DFT results

Task: estimate the r2SCAN meta-GGA result for SrAg2ZnAl [Imm2].
Answer: unscreened plasma frequency 5.69 eV, rms Fermi velocity ⟨v_F²⟩^(1/2) 8.45 ×10⁵ m/s, ρ0λ product 13.3 ×10⁻¹⁶ Ω m², plasma frequency along the direction where it is lowest 4.49 eV, highest plasma frequency ωp in any direction 6.53 eV and ρ0λ along the best axis 10.1 ×10⁻¹⁶ Ω m²